DFT results

compound & space group & method & remark & net magnetic moment μ [Bohr magnetons per atom] \\
\hline
TiW2Al & Fm-3m & DFT-r2SCAN & - & 0.12 \\
NbSi2 & No. 21 & DFT-r2SCAN & - & 0.00 \\
Fe7Ni8Ge8 & No. 216 & DFT-r2SCAN & - & 1.04 \\
MoReB4 & P-6m2 & DFT-r2SCAN & - & 0.00 \\
Sr3GeSi2O9 & No. 15 & r²SCAN+rVV10 & - & 0.00 \\
Dy2NF2 & No. 164 & r²SCAN+rVV10 & 4f moments left out & 0.00 \\
SiO2 & No. 217 & DFT-r2SCAN & - & 0.00 \\
ScHf6N8 & No. 225 & DFT-r2SCAN & - & 0.00 \\
Ba2La5As4S3 & No. 139 & DFT-r2SCAN & - & 0.00 \\
CsPd4AlGe2 & No. 123 & DFT-r2SCAN & - & 0.00 \\
Gd7Cu16ZnO32 & P1 & r²SCAN+U & the magnetic order is undecided & 0.14 \\
Y4Ag2Sb & No. 122 & r²SCAN+rVV10 & - & 0.00 \\
ScPt4Zn3 & No. 123 & DFT-r2SCAN & - & 0.00 \\
Li2Ca5(CO3)6·2H2O & No. 14 & HSE06+D3 & - & 0.00 \\
HfFePt2 & No. 139 & DFT-r2SCAN & - & 0.71 \\
TlRh3O6 & Cmmm & DFT-r2SCAN & the magnetic order is undecided & 0.00 \\
CsNb3O8 & No. 62 & DFT-HSE06 & - & 0.00 \\
D019 WIr3 & No. 194 & DFT-r2SCAN & - & 0.00 \\
CsY18N18 & No. 123 & r²SCAN+rVV10 & - & 0.00 \\
orthorhombic Y2Mo3O12 & No. 60 & DFT-r2SCAN & - & 0.00 \\
Ti17Ir18Sn & No. 123 & DFT-PBEsol & - & 0.00 \\
Ba3CdSi2 & No. 14 & DFT-HSE06 & - & 0.00 \\
Ag2Ir3O9 & No. 197 & DFT-r2SCAN & the magnetic order is undecided & 0.00 \\
Ca2LaSbO6 & P21/c & r²SCANh & - & 0.00 \\